Simulation summary

Q: What does r²SCAN give for HfMoN2 [P-6m2]?
A: The formation energy is -1.02 eV/atom.